Computed values

Li₈O₁₃S₃(311) (Fm-3c) | r2SCAN meta-GGA (remark: perhaps lowered by a distortion) | surface energy 0.22 J/m2
Na4CdOF4 (P4/mmm), (001) surface | r2SCAN meta-GGA | surface energy 0.34 J/m2